When Ba-deficient perovskite BaZrO$_{3}$ with 1 Ba-site vacancy and 1 Ba-site Zr per 8 f.u. (most stable arrangement identified, unstressed, Pmm2 (No. 25)) is calculated with DD-PBE0 on r2SCAN+rVV10 geometries (remark: not checked against measurements), the calculated band gap is 5.24 eV.
We ran rev-vdW-DF2 on gaseous Zr(iPr-amd)2Cl2 (from the P21/c crystal, 8 f.u. per primitive cell) and found that its dipole moment is 5.68 D, its mean Zr-Cl bond length is 2.419 Å and its mean Zr-N bond length is 2.235 Å.
We ran rev-vdW-DF2 on r2SCAN+rVV10 geometries on one triplet O2 molecule in non-crystalline Zr$_{2}$Al$_{2}$O$_{7}$ (remark: not checked against measurements; a learned potential made the glass; the search can miss sites where the gas takes an electron or reacts; for the intact gas, which may also react with the glass; may be too low, as a cell with no path isn't counted; in some cells the gas is partly an ion, which semilocal DFT favours, or some of the gas's spin passes to the glass, or a lower path may be missing) and found that its barrier to permeation (highest point of the easiest path through the glass, relative to the free gas, median over 3 cells) is 4.33 eV and its barrier to diffusion (highest point of the easiest path through the glass, relative to the lowest site, median over 3 cells) is 3.31 eV.
We ran RPBE//r2SCAN+rVV10 on a neutral Al atom on C's site in clean C(001)-2×1 (diamond) (A = 1.01 nm² per surface cell) (remark: r2SCAN+rVV10 missed its lab check; includes a rearrangement of the surface; its electronic state is in doubt) and found that its segregation energy from the ninth atomic layer to the third atomic layer (under a dimer row) (negative if favourable) is -5.25 eV and its segregation energy from the ninth atomic layer to the fourth atomic layer (under a dimer row) (negative if favourable) is -0.58 eV.
We ran HSE06 (partly with r2SCAN force constants) + T-matrix and Boltzmann transport on Al replacing Zn (Al$_{\mathrm{Zn}}$) in sphalerite ZnSe (defects of charge +1 at 1 × 10²⁰ cm⁻³, no scattering by free electrons or holes) (remark: the same calculation in r2SCAN missed its lab check on dopants that give free carriers; the defect's scattering is probably a little low) and found that its lattice thermal conductivity at 300 K (with only the defect's force-constant change) is 16.0 W/(m K).
When the breaking of the W-O bond in a cluster model of WO$_{3}$, WO$_{2}$(OH)-OWO$_{2}$OH, on reaction with F⁻ in the aqueous phase (2 additional explicit water molecules, 1 M etchant, pathway in which the metal first binds the incoming group) is calculated with r2SCAN-D4/SMD//B3LYP-D4 (remark: this method missed its lab check; the change with temperature is unreliable; the metal has fewer neighbors than in many solids, so may react far more easily than its film; the metal may hold too few waters; ωB97M-V's barriers on metals are below measured ones; forms with a further bridge, which can be much lower, were left out), the log10 of the Eyring rate per bond in s⁻¹ (80 °C, 1 mol/L of etchant) is 8.4.
When F on O's site (1.9 Å into the amorphous ZrO2 from the electrode's outer plane; nearest its centre are F at 0.0 Å, Ti at 2.1 Å and Zr at 2.2 Å) in a stack of TiN(001)–amorphous ZrO$_{2}$–TiN(001) junction with O added at an areal density of 5.2 nm⁻² is calculated with PBEsol on r2SCAN geometries (remark: atoms' shifts narrowly missed their lab check; one small model of the interface), the initial-state Ti 2p binding-energy shift caused by the defect (mean over 2 atoms 3.5 Å from the defect's centre) is 0.05 eV.
We ran a collision-limit estimate on PBE0-D3(BJ) on the gas-phase reaction Ru(CO)4(PH3) → Ru(CO)3(PH3) + CO (remark: not checked against measurements) and found that its log10 of an upper bound on the high-pressure rate constant in s⁻¹ (200 °C) is 2.1.
We ran r2SCAN+rVV10 on a 3-atom Mn cluster on α-cristobalite SiO$_{2}$(101) at 4.9 F nm⁻² (most favorable adsorption geometry found, cluster unreacted with the surface) (remark: this method missed its lab check) and found that its binding energy per atom against isolated adatoms (positive if bound) is 0.86 eV and its binding energy per atom against free atoms (positive if bound) is 1.01 eV.
When HF$_{2}$⁻ attack on the SiH(OH)-SiH$_{2}$ Si-Si bond of the ring SiH(OH)(SiH$_{2}$)$_{5}$ in water (cluster model of amorphous Si) (3 additional explicit H₂O, etchant at 1 mol L⁻¹, associative reaction path) is calculated with ωB97M-V/SMD//B3LYP-D4 (remark: this method missed its lab check), the Gibbs energy of the reactant complex relative to the separated reactants (25 °C) is 20.2 kJ/mol, the Gibbs energy of the first transition state relative to the separated reactants (Si-F forms and 2 H transfers, 25 °C) is 43.6 kJ/mol, the Gibbs energy of the first intermediate relative to the separated reactants (adduct, 25 °C) is 32.5 kJ/mol, the Gibbs energy of the second transition state relative to the separated reactants (Si-Si breaks, 25 °C) is 51.6 kJ/mol, the Gibbs energy of the second intermediate relative to the separated reactants (with the bond broken and a new group on the center, 25 °C) is 45.4 kJ/mol and the Gibbs energy of the third transition state relative to the separated reactants (3 H transfers, 25 °C) is 49.9 kJ/mol.
When a Σ9 (221)/[1-10] symmetric tilt grain boundary in face-centred cubic Ir (extension normal to the interface at 0 K, in-plane cell vectors frozen, 76-site bicrystal, minimum width 5.4 Å, interfaces 13 Å apart, 450 eV kinetic energy cutoff, strain relative to the solute-free bicrystal length, tensile stress positive) is calculated with r2SCAN, the normal stress (at 0% strain) is -0.2 GPa, the normal stress (at 3% strain) is 15.3 GPa, the normal stress (at 6% strain) is 26.9 GPa and the normal stress (at 9% strain) is 33.0 GPa.
We ran B3LYP-D4/C-PCM with 12 explicit outer waters on the aqueous [Ta(C$_{3}$H$_{4}$O$_{3}$)(OH)$_{4}$]⁻ ion (octahedral, singlet, ligand bound by 1 alcohol O and 1 carboxyl O; ligand, in any protonation state: L-lactate) and found that its mean bond length from Ta to the ligand's alcohol O is 1.978 Å, its mean bond length from Ta to the ligand's carboxyl O is 2.150 Å, its mean bond length from Ta to hydroxide is 1.981 Å, its number of hydrogen bonds donated to the outer waters is 4 and its number of hydrogen bonds accepted from the outer waters is 8.
When a free-standing (101) film of 6 cation layers cut from tetragonal (P42/nmc) ZrO2 (indexed on a 3.6 × 3.6 × 5.2 Å cell, bare, doped with 2 In for Zr and 1 O vacancy per 45 Å² cell, dopants in the outermost cation layer) is calculated with LDA on r2SCAN+rVV10 geometries (remark: not checked against measurements), the solution energy (taking up bixbyite In2O3 and giving off monoclinic ZrO2) is 0.173 eV per In and the change on doping in the vacuum-level step (face near the dopants minus far face) is -0.08 eV.
When an H interstitial near where Al$_{2}$O$_{3}$ meets the (110) face of In$_{0.5}$Ga$_{0.5}$As (0.1 Å into the In0.5Ga0.5As from interface 2, the lower (110) face of In0.5Ga0.5As against Al2O3, bonded to 1 As at charge +1, bonded to 1 Ga at charge -1) is calculated with HSE06 (remark: one site in one model), the net spin moment (charge state 0) is 1 μB, the length of the H atom's shortest bond, to Ga (charge state 0) is 1.583 Å, the intrinsic atomic orbital (IAO) charge of the H atom (charge state 0) is -0.14 e and the largest Hirshfeld spin of one atom, on As (charge state 0) is 0.65 μB.
When an As vacancy near the interface of Al2O3 on As-terminated GaAs(001) (6.5 Å into the GaAs from interface 1, the upper As-terminated (001) face of GaAs against Al2O3, at a site bonded to 4 Ga, Fermi level at the VBM of GaAs, against grey As) is calculated with HSE06 (remark: one site in one model; the defect moves or rebonds away from this site; not converged with the cell's size; not checked against measurements), the formation energy (charge -2) is 5.36 eV and the formation energy (charge -3) is 5.92 eV.
When an H atom (neighbours Ga at 1.58 Å (which has 4 O); nearest O at 2.54 and 2.54 Å) at an O vacancy holding two H (charge 0; as two H on metals; the missing O was bonded to 2 In and 1 Ga; nearest metals Ga at 1.9 Å, Ga at 2.7 Å, In at 2.9 Å, Ga at 3.2 Å and In at 3.3 Å) in amorphous In-Ga oxide (In:Ga = 1:2) is calculated with HSE06 on r2SCAN geometries (remark: such values missed their lab check, which had only other elements; a learned potential made the glass), the quadrupole coupling C_Q of ²H is 0.081 MHz and the field-gradient asymmetry η is 0.02.
We ran PBEsol on an α-In2Se3-type monolayer of Ga2Se3 (at -4% biaxial strain, in a form with sixfold metals and the middle anion off-centre, on the polar form's lattice) (remark: not checked against measurements; the gap closes away from the polar form, so it's sensitive to the k-mesh) and found that its energy relative to the polar form is 40.11 meV per 5-atom cell.
When a Hf atom (in a molecule with no bond to the surface; bonded to 2 Cl and 10 C) of intact adsorbed HfCp2Cl2 on β-Si3N4(0001) with 6.0 NH2 and 6.0 NH per nm² (coverage 0.67 per nm²) is calculated with PBEsol ΔSCF on r2SCAN+rVV10 geometries (remark: its lab check passed, but had no case like this; its calibration, in a metal, may not carry over; less sure for a transition metal in a compound), the core-level Hf 4f7/2 binding energy (from the vacuum level of the adsorbate-free surface, calibrated to one measured line) is 20.78 eV.
We ran harmonic transition-state theory on r2SCAN+rVV10//rev-vdW-DF2 on the conversion of cyclo[CH(SiH)CHCHCHCH]* to cyclo[CH(Si)CHCHCHCH]* plus H* on the (210)-oriented, Si-terminated HfSi slab (axes b < c < a) (remark: the same calculation in rev-vdW-DF2 missed its lab check on barriers) and found that its log10 of the forward rate constant in s⁻¹ (200 °C) is 6.3, its log10 of the forward rate constant in s⁻¹ (300 °C) is 7.6, its log10 of the forward rate constant in s⁻¹ (400 °C) is 8.4 and its log10 of the backward rate constant in s⁻¹ (300 °C, per site at unit coverages) is 10.8.
We ran HSE06 on a pair made of a C vacancy and Al replacing Si (V$_{\mathrm{C}}$–Al$_{\mathrm{Si}}$) in 4H-SiC (P6$_{3}$mc, #186) (lowest-energy configuration for each charge state) (remark: not checked against measurements) and found that its change in formation energy at a hydrostatic volume change of -1.5% (charge 0) is 25 meV, its change in formation energy at a hydrostatic volume change of +1.5% (charge 0) is -36 meV, its change in formation energy at -2% biaxial strain in the (001) plane (charge 0) is -205 meV, its change in formation energy at +2% biaxial strain in the (001) plane (charge 0) is 43 meV, its change in formation energy at -1% strain under uniaxial stress along [100] in the most favourable orientation (charge 0) is -55 meV and its change in formation energy at +1% strain under uniaxial stress along [100] in the most favourable orientation (charge 0) is 5 meV.
When randomly distributed substitutional Pd on Co sites in CoSi$_{2}$ (Fm-3m, #225) (concentration 36% on the cobalt sublattice, 12.1 per 100 sites overall) is calculated with PBEsol, the typical distance from Pd to the nearest Pd is 3.83 Å, the typical distance from Pd to the nearest Co is 3.82 Å, the typical distance from Pd to the nearest Si is 2.43 Å, the typical distance from Co to the nearest Co is 3.79 Å, the typical distance from Co to the nearest Si is 2.28 Å and the typical distance from Si to the nearest Si is 2.58 Å.
When an ordered monolayer of the thiol C7H8S (R-SH → RS* + H*, R = benzyl, H* on a surface anion) on clean α-Al$_{2}$O$_{3}$(0001) surface (5.11 × 10¹⁴ molecules/cm², 2 per cell) is calculated with r2SCAN+rVV10 on rev-vdW-DF2 geometries (remark: this kind of calculation missed its lab check; such changes were mostly too negative), the change in work function on coating (the step in the vacuum level, with no band bending) is 1.09 eV.
When Si dangling bond back-bonded to one Ge, one O and one Si near the interface of HfO$_{2}$/SiO$_{2}$ on Si$_{0.5}$Ge$_{0.5}$(001) pseudomorphically strained to Si (0.4 Å into the Si0.5Ge0.5 from interface 4, the lower (001) face of Si0.5Ge0.5 against SiO2, total charge 0, reaction: among the atoms of Si• + HF, a step that breaks Hf-F and forms Si-F) is calculated with r2SCAN+rVV10 (remark: one path at one site in one model; the products have a lower arrangement; not checked against measurements), the energy of the final state relative to the neutral dangling bond alone and HF in the gas is -1.30 eV.
We ran HISS on Sn replacing La (Sn$_{\mathrm{La}}$) in A-La$_{2}$O$_{3}$ (N↑ − N↓ equivalent to 0 μB at q = +1 and 1 μB at q = 0, higher-lying local minimum at q = +1) (remark: one charge is never the lowest (negative U); such values missed their lab check) and found that its emission width at 0 K (electron capture at charge +1) is 0.54 eV.
When wz-CdS (P6_3mc) with 2.78% Ga substitution on the Cd sublattice, 5.5×10²⁰ cm⁻³ (periodic dopant array, charge state q = 0, cell fixed to the undoped r2SCAN+rVV10 lattice, no SOC) is calculated with TASK on r2SCAN geometries (remark: not checked against measurements), the Fermi level above the conduction band edge (undoped host with as many electrons in jellium) is 0.830 eV.
We ran DD-PBE0 on HSE06 geometries on La on Zr's site next to Nb on Zr's site in monoclinic ZrO2 (P21/c) (charge -1, spin 1/2, about C1 symmetry, nucleus: Zr with 7 O at 2.06 to 2.27 Å, 3.4 Å from the atom with the most spin) and found that its net spin on the atom (in its Voronoi cell) is 0.008 electrons.
We ran r2SCAN+rVV10 on the band of the Si-C stretch of CH3 bonded to Si (mixed with the wag of SiH2 bonded to C and Ge; one mode per cell) at the reacting site after the step SiH3CH3(g) → SiH2CH3* + H* (at the two atoms of one dimer (bare Ge and bare Ge)) on bare germanium (001) surface with a 2×1 reconstruction (in-plane cell area of 2.6 nm²) (remark: the product may have lower forms) and found that its mean length of the stretching bonds is 1.870 Å, its Cartesian force constant between the bond's two atoms (along the bond) is 14.4 eV/Å² and its share of the named motion in the band is 79 %.
We ran rev-vdW-DF2//r2SCAN+rVV10 on the removal of one surface atom as InCl(g) on In$_{0.5}$Ga$_{0.5}$As (110) surface, bare before adsorption, with 2.7 × 10¹⁴ Cl atoms/cm² adsorbed (surface area of 1.46 nm² per cell) (remark: not checked against measurements; a rebuilt layer, which a real surface needn't reach; an upper bound; the alloy is an ordered stand-in) and found that its removal energy (at the easiest site found, with any ligands taken from the surface) is 1.89 eV.
We ran r2SCAN-D4//ωB97X-D3(BJ) on the oxidative addition reaction [Cu(acac)] + Si$_{2}$H$_{6}$ → [Cu(SiH$_{3}$)$_{2}$(acac)] in the gas phase (acac: acetylacetonate) (remark: the same calculation in ωB97M-V missed its lab check on activation energies) and found that its activation enthalpy at 298 K (from separated reactants, singlet path) is -116.7 kJ/mol.
When the reaction TaCl5* → TaCl4* + Cl* on Si-terminated TaSi2(10-12) precovered with 17.7 Ta per nm² (1.53 nm² cell) is calculated with harmonic transition-state theory on RPBE//rev-vdW-DF2 (remark: the layer has a lower arrangement that the search missed; the surface itself rearranges; may be too fast, as any rise to the separated fragments isn't counted), the log10 of the reaction probability per collision from the gas (300 °C) is 0.0.
When AlH3(N(CH3)3) adsorbed on Al/Rh-terminated RhAl(110) precovered with 15.8 Rh per nm² (1.01 nm² cell) is calculated with RPBE//rev-vdW-DF2 (remark: the same calculation in rev-vdW-DF2 missed its lab check on clean surfaces; an adsorbed state may be short-lived; it may split as it lands), the adsorption energy (negative if bound) is -2.58 eV.
When the gas-phase abstraction Co(tmeda)Cl2 + OH → Co(CH3N(CH2)CH2CH2N(CH3)CH3)Cl2 + H2O (tmeda: tetramethylethylenediamine) is calculated with PBE0-D3(BJ)//ωB97X-D3(BJ) (remark: the same calculation in ωB97M-V missed its lab check on activation energies; spin-contaminated; a far lower saddle may exist), the activation enthalpy at 298 K (from separated reactants, triplet path) is -56.2 kJ/mol.